First-principles data

GGA-PBEsol predicts that a neutral Pt vacancy in Ba3PtO4 (I4/mmm) (32-atom cell, from the pure elements) has a formation energy of 1.9 eV.
rev-vdW-DF2 predicts that a neutral In-on-Sc antisite (site 2 of 2) in scandium indium nitride (Sc$_{2}$InN$_{3}$) (#15) (36-atom cell, from the pure elements) (remark: doubtful: it includes the strain energy of another functional's geometry) has a formation energy of 4.7 eV.